{"compound": "the aqueous oxidation of the Si-H bond of SiH(NH2)2-H (a cluster model of hydrogen-rich nitride or polysilazane) by H2O2", "system": "3 further explicit waters, etchant at 1 mol/L, multistep oxidation", "method": "ωB97M-V/SMD//B3LYP-D4", "remark": "this method missed its lab check; probably too high, as this functional overestimates saddles with a long O-O bond", "electronic energy of the fifth transition state relative to the separated reactants (H-O forms, Si-H breaks and O-O breaks) [kJ/mol]": -45.6}